Calculated properties

| crystal | symmetry | case | theory | remark | result | lab value |
|---|---|---|---|---|---|---|
| stishovite (SiO₂) | P4₂/mnm | (110) surface plane, film 8.9 angstroms in thickness | HSE06@PBE | - | E_vac − E_VBM 9.1 eV | SiO2 (amorphous): ionisation energy = 9.4 eV |
| K₂SiF₆ | - | (110) film, thickness ~12 Å, Br replacing the outermost F atoms | PBE | - | average nearest-neighbor distance 2.048 Å; out-of-plane distance between the outermost atoms 12.52 Å; distance from a substituted site to the nearest host atom in the film 2.330 Å | - |
| BiSbSeTe₂ | - | tin-on-antimony substitution in a sheet, site fraction 1/4 | PBEsol | doubtful | substitution energy E_sub 0.1 eV | - |
| Sc2BC2 | I4/mmm | Zr substituting for Sc, 1 in 10 | r2SCAN | - | N(E) within ~0.4 eV of EF 0.322 states/eV per atom | - |
| Zr₂CS MAX phase | - | - | PBEsol | - | N(E) within ~0.4 eV of EF 0.218 states/eV per atom | - |
| 3C-Ag | - | (001) surface plane, film 10.3 angstroms in thickness | SCC-DFTB (tight binding) | - | γ_surf 1.2 J m⁻² | Ag (Fm-3m): mean surface energy = 1.13 J/m² (solid-vapor) |
| HfZr₂TiN₄ | R3m | oxygen-on-nitrogen substitution (next to 3 Hf and 3 Ti), site fraction 1/16 | PBE | - | N(E) within ~0.4 eV of EF 0.356 states/eV per atom | - |
| NbWS₃Se | P3m1 | bismuth-on-niobium substitution, site fraction 1/4 | PET-OMat-S (machine-learned potential) | doubtful: it includes the strain energy of another functional's geometry | substitution energy E_sub 4.8 eV | - |